At the r²SCAN level, CuPt2RhO6 [Cmmm] shows a Curie Weiss temperature of 83 K.
At the r²SCAN level, CsPbCo2Br8 [R-3] shows a Curie Weiss temperature of 18 K.
According to r²SCAN, RhRuO4 [I41md] (remark: The state that began with all its spins parallel has lost its moments, and lies 21 meV per spin above this order in r2SCAN, which is far less than parallel spins do in the model. So its spins don't follow the model, and none of these values can be relied on) has a Curie Weiss temperature of -67 K, a magnon bandwidth of 417 meV and a fastest magnon speed of 110 km/s.
According to r²SCAN, triclinic RuV3S6 [P-1, #2] has a Curie Weiss temperature of -195 K.